At the r2SCAN level, cubic ZrAg3KS4 (P-43m) shows a heat of formation of -0.93 eV atom⁻¹.
At the PBEsol level, orthorhombic WTiO5 (Pmm2) shows a heat of formation of -2.47 eV atom⁻¹.
According to r2SCAN+D3(BJ)+SOC, a sheet of ZrSn4S2Se8 (Cm) (1 layer) (remark: doubtful: it includes the strain energy of another functional's geometry) has a heat of formation of -0.59 eV atom⁻¹.
At the PET-OMat-S+D3(BJ) (machine-learned potential) level, tetragonal ordered Ga2Si0.5Ge0.5Te (I-4) shows a heat of formation of -0.13 eV atom⁻¹.
According to r2SCAN, orthorhombic CuNb2Si2 (Immm) has a heat of formation of -0.55 eV atom⁻¹.
According to WC, orthorhombic Pd3Cu2O8 (Imm2) (remark: doubtful: it includes the strain energy of another functional's geometry) has a heat of formation of -0.36 eV atom⁻¹.
According to SOGGA, rhombohedral Al7La6 (R-3m) (remark: doubtful: it includes the strain energy of another functional's geometry) has a heat of formation of -0.38 eV atom⁻¹.
According to r2SCAN, tetragonal WNi2Fe (P4/mmm) has a heat of formation of 0.16 eV atom⁻¹.
At the PBEsol level, tetragonal Al4Au5RhFe2 (I4/mmm) shows a heat of formation of -0.29 eV atom⁻¹.
At the PBEsol level, MgLaZn2In (F222) shows a heat of formation of -0.35 eV atom⁻¹.
At the r2SCAN+SOC level, Mg4ZnIn5 (P4/mmm) (remark: doubtful: it includes the strain energy of another functional's geometry) shows a heat of formation of -0.09 eV atom⁻¹.
At the r2SCAN level, trigonal CaCsSbBr6 (P312) shows a heat of formation of -1.67 eV atom⁻¹.
At the vdW-DF-cx level, tetragonal Al2AgLiSe4 (I-4) shows a heat of formation of -0.85 eV atom⁻¹.
According to OFR2, cubic GaNiRuMn (F-43m) (remark: doubtful: it includes the strain energy of another functional's geometry) has a heat of formation of -0.26 eV atom⁻¹.
According to r2SCAN, LaAg2Al2 (I4/mmm) has a heat of formation of -0.38 eV atom⁻¹.
At the PET-MAD-S 1.6 (machine-learned potential) level, cubic CuSrGe (P213) shows a heat of formation of -0.45 eV atom⁻¹.